r2SCAN+rVV10 predicts that AcCa₂NaS₄ in #10 has a formation energy of -2.27 eV per atom.